Within r2SCAN+rVV10 shifted to the HSE06 gap, BaAu2Br8 (space group I422) is found to have a refractive index at long wavelengths of 2.25, an electronic permittivity of 5.07, a refractive index at 589 nm of 2.79, a birefringence at long wavelengths of 0.279, a birefringence at 589 nm of 0.693 and an onset of direct absorption at 1 per μm of 1.96 eV. Within r2SCAN, Pd9Ga2Bi (space group P4/mmm, #123) is found to have a states at the Fermi level per eV per atom of its element (Pd 4d) of 0.72, a states at the Fermi level per eV per atom of its element (Ga 4s) of 0.19, a states at the Fermi level per eV per atom of its element (Ga 4p) of 0.17, a states at the Fermi level per eV per atom of its element (Bi 6s) of 0.024 and a states at the Fermi level per eV per atom of its element (Bi 6p) of 0.24. Within r2SCAN+rVV10, Tl5AgI4Br2 (space group Amm2, #38) is found to have an electrons per atom (filled shells, Tl 6s) of 1.9, a band centre from the valence band top (filled shells, Tl 6s) of -4.39 eV, an electrons per atom (filled shells, Tl 6p) of 0.9, an electrons per atom (filled shells, Ag 4d) of 9.9, a band centre from the valence band top (filled shells, Ag 4d) of -2.94 eV and an electrons per atom (filled shells, I 5p) of 5.3. Within r2SCAN, Ti2NiPt2CuAl2 (space group P-4m2) is found to have a plasma frequency of 2.64 eV, a rms Fermi velocity of 2.63 ×10⁵ m/s, a resistivity times mean free path of 19.6 ×10⁻¹⁶ Ω m², a lowest plasma frequency of 1.83 eV, a highest plasma frequency of 2.97 eV and a resistivity times mean free path along best axis of 16.0 ×10⁻¹⁶ Ω m². IrIn6Sb2 (space group P-62m, #189) was studied in r2SCAN+rVV10, where its states at the Fermi level equals 0.34 per eV per atom. Within r2SCAN+rVV10, aluminium thiophosphate (space group P222, #16) is found to have an elastic constant (C11) of 67.4 GPa, an elastic constant (C12) of -0.4 GPa, an elastic constant (C13) of 6.7 GPa, an elastic constant (C22) of 67.8 GPa, an elastic constant (C23) of 7.2 GPa and an elastic constant (C33) of 11.7 GPa. C5H6N2S (space group C2/c, #15) was studied in r2SCAN+rVV10, where its electron density of states mass equals 12 m_e, its effective density of conduction states at 300 K equals 1e+21 per cm³, its distance to the next conduction band equals 0.00 eV, its hole mass equals 8.1 m_e, its hole density of states mass equals 11 m_e and its effective density of valence states at 300 K equals 9.3e+20 per cm³. Within HSE06, SrAg2MnV2O8 (space group C2/c, #15) is found to have a calculated least direct gap of 3.23 eV. Within r2SCAN, Sr2InZrS5 (space group Cmc21, #36) is found to have a gap slope with pressure of -1.3 meV/GPa, a calculated gap slope with log volume of 0.06 eV, a calculated least direct gap slope with log volume of 0.10 eV and a hydrostatic bulk modulus of 47.8 GPa. Cs5Au4F (space group I4) was studied in r2SCAN, where its mean Bader charge (Cs) equals 0.80 e, its mean Bader charge (Au) equals -0.78 e and its mean Bader charge (F) equals -0.89 e. AlSb2Se2Cl4 (space group P-1, #2) was studied in r2SCAN+rVV10, where its distance to the next valence band equals 0.73 eV. LiInVCl6 (space group P-31c, #163) was studied in r2SCAN+U, where its volume equals 22.7 Å³/atom.